DFT results

TiAgB (space group P3̄m1) | HSE06 | calculated band gap 0.00 eV